Computed values

TM predicts that a neutral oxygen-site vacancy in Sn2Sr6O (#14) (calculated in a cell of 36 atoms) has a calculated gap between filled and empty levels of 0.000 eV. r2SCAN predicts that the (0001) surface of Ti2Mo5 (R-3m) (6.4 Å film) has a density of states within about 0.2 eV of the Fermi level of 1.588 states/eV per atom.